DFT results

## AgGaTe3Zn (Cc)
r2SCAN+rVV10 results
incompressibility: 50 GPa

## wolframite-type MgO4W (P2/c)
r²SCAN results
self-trapped electron level depth: 1.25 eV
EST (electron): 0.39 eV
depth of the small electron polaron state localised on tungsten: 1.25 eV

## chalcopyrite GeP2Zn (I-42d)
derived from HSE06+D3, and from the study of doping limits (r2SCAN, against HSE06's band edges) results
energy difference between the n-type and p-type doping limits: 1.79 eV

## CaNi6Zn6 (Immm), (110) face, spin polarization neglected
r²SCAN results
E_surf: 1.53 J/m²